DFT results

Compound & Space group & System & Theory & Remark & Result & observed \\
\hline
orthorhombic MgMnRu$_{4}$Ga$_{2}$ & Immm, #71 & - & PET-OMat-S (machine-learned potential) & - & G$_{H}$ 84.16 GPa; aggregate Young's modulus Y (VRH) 218.1 GPa; ω$_{max}$(Γ) of the simulation cell 341.0 cm-1; total energy minus that of the P4/mmm configuration in which 100% of pairs are unlike 2.806 meV/atom; Poisson's ratio (Voigt–Reuss–Hill average) 0.296; v$_{L}$ (polycrystal) 5.599 km s⁻¹ & - \\
trigonal Ta$_{5}$Nb & P$\bar{3}$m1, #164 & - & DFT-r2SCAN & - & volume 18 Å3/atom & - \\
Ta5Rh & Cmmm & +1% uniaxial strain along [100] & DFT-r2SCAN & - & unit-cell parameter a 3.309 Å; lattice parameter b 13.59 Å; lattice parameter c 4.593 Å; ρ 16.20 g/cm^3; mean nearest-neighbour distance 2.785 Å; shortest Ta nearest-neighbour distance 2.764 Å & - \\
NaCa2BiO5 & Immm & - & DFT (LDA) & doubtful & hole effective mass (harmonic mean over directions) 1.949 mₑ & - \\
Cu2Te & Cmcm & -2% biaxial strain in the (010) plane & r²SCAN+D3(BJ) & - & unit-cell parameter a 3.991 Å; lattice parameter b 14.51 Å; lattice parameter c 3.882 Å; ρ 7.524 g/cm^3; mean nearest-neighbour distance 2.502 Å; shortest Te nearest-neighbour distance 2.542 Å & unstrained Cu2Te (hexagonal, P6/mmm): density = 7.27 g/cm³ \\
Rh3Co & Pm-3m & +1.5% uniaxial strain along [110] & DFT (LDA) & doubtful & volume 13 Å3/atom & - \\
NbWHf2Te8 & Pmm2 & - & MS0 & doubtful: it includes the strain energy of another functional's geometry & formation enthalpy -0.4 eV atom⁻¹ & - \\
tetragonal Pb$_{2}$Cd$_{2}$SeTe$_{3}$ & I4/mmm, #139 & - & PET-MAD-S 1.6 (machine-learned potential) & - & volume 30 Å3/atom & - \\
monoclinic iron monosilicide & P2$_{1}$/c, #14 & +0.8% uniaxial strain along [100] & DFT-r2SCAN & - & magnetic moment per atom 0.5 μB/atom & unstrained FeSi (phase not stated): saturation moment per atom = 0.1 μB (5 K, disordered alloy, per Fe atom, magnetisation measurements) \\
cubic Cr$_{6}$IrRh & Pm$\bar{3}$, #200 & - & v2-sregTM & - & average DOS within approximately ±0.2 eV of the Fermi level 1.522 states/eV per atom & - \\
orthorhombic HfNiSi$_{3}$ & Cmmm, #65 & - & DFT-r2SCAN & - & computed band gap 0.0 eV & - \\
trigonal Pb$_{2}$TeSe$_{6}$ & P$\bar{3}$1m, #162 & - & DFT (LDA) & - & computed band gap 0.0 eV & - \\
trigonal SnGeSi$_{4}$ & P$\bar{3}$m1, #164 & - & MS1 & - & formation enthalpy 0.1 eV atom⁻¹ & - \\
cubic LaCoZn$_{3}$ & Pm$\bar{3}$m, #221 & - & DFT-r2SCAN & doubtful & volume 19 Å3/atom & - \\
rhombohedral RbCN & R3m, #160 & on the lattice of KCN & DFT-PBEsol & - & m$_{e}$* 0.76 mₑ & - \\
triclinic Hf$_{4}$ZrTiS$_{2}$Se$_{10}$ & P1, #1 & +2% biaxial strain in the (001) plane & HSE06+D3(BJ) & - & computed band gap 1.0 eV & - \\
SrTa2Sb2O11 & Cm & - & vdW-DF-cx & - & computed band gap 2.0 eV & - \\
gamma-TiCu & P4/nmm & +1.5% shear strain between [001] and [100] & DFT-PBEsol & - & average DOS within approximately ±0.2 eV of the Fermi level 0.602 states/eV per atom; Fermi velocity averaged over the Fermi surface 3.901 10⁵ m/s; energy difference ΔE with respect to the unstrained lattice 0.947 meV/atom; shear stress component 1.450 GPa & - \\
rhombohedral InSbS$_{2}$ & R3m, #160 & -0.75% biaxial strain in the (0001) plane & DFT-HSE06 & - & computed smallest valence-to-conduction band gap at the same k-point 0.877 eV; hole effective mass (harmonic mean over directions) 0.521 mₑ & - \\
rhombohedral Nb$_{5}$W$_{2}$ & R$\bar{3}$m, #166 & - & OFR2 & - & computed band gap 0.0 eV & - \\
hexagonal Pb$_{3}$Si$_{3}$N$_{8}$ & P$\bar{6}$, #174 & - & PET-OMAD-S (machine-learned potential) & - & G$_{H}$ 63.87 GPa; aggregate Young's modulus Y (VRH) 161.2 GPa; elastic modulus C$_{11}$ 205.0 GPa; elastic modulus C$_{12}$ 80.60 GPa; elastic modulus C$_{13}$ 40.42 GPa; elastic modulus C$_{33}$ 286.1 GPa & - \\
tetragonal BaAg$_{2}$GeSe$_{4}$ & I$\bar{4}$2m, #121 & on the lattice of BaAg2SiSe4 & DFT (LDA) & - & computed band gap 0.0 eV & unstrained BaAg2GeSe4 (orthorhombic, I222): band gap = 1.57 eV \\
NaHTe & P4/nmm & - & r²SCAN+D4 & - & formation enthalpy -0.5 eV atom⁻¹ & - \\
orthorhombic Zr$_{2}$Ag$_{2}$Mg$_{3}$Sn & Fmmm, #69 & on the lattice of Zr2Ag2In3Sn & rMS-RPBEl & - & average DOS within approximately ±0.2 eV of the Fermi level 0.640 states/eV per atom & - \\
ZnHg4S2Se3 & Imm2 & - & Stillinger-Weber (force field) & without LO-TO splitting & ω$_{max}$(Γ) 344 cm-1 & - \\
rhombohedral HfZrVSe$_{6}$ & R3, #146 & - & vdW-DF & - & magnetic moment per atom 0.1 μB/atom & - \\
rhombohedral Ga$_{3}$Al$_{2}$P$_{3}$As$_{2}$ & R3m, #160 & - & DFT (LDA) & doubtful: it includes the strain energy of another functional's geometry & formation enthalpy -0.4 eV atom⁻¹ & - \\
trigonal HfZrSiO$_{6}$ & P3m1, #156 & - & DFT-PBEsol & doubtful & hole effective mass (harmonic mean over directions) 1.302 mₑ & - \\
tetragonal FeRhPd & P4/nmm, #129 & - & PBEsol+DMFT & - & highest long-lived on-site d-electron moment in the paramagnetic (PM) phase 2.555 Bohr magnetons; largest instantaneous d-shell magnetic moment 2.810 Bohr magnetons & - \\
hexagonal Zr$_{3}$N & P6$_{3}$22, #182 & on the lattice of Zr3O & DFT-HSE06 & - & computed band gap 0.0 eV & - \\
hexagonal Zr$_{4}$SnC$_{2}$Se & P$\bar{6}$m2, #187 & - & DFT-r2SCAN & - & volume 17 Å3/atom & - \\
cubic TaIrCo$_{4}$ & F$\bar{4}$3m, #216 & +1.5% biaxial strain in the (001) plane, other dimensions held & DFT (LDA) & - & magnetic moment per atom 0.7 μB/atom & - \\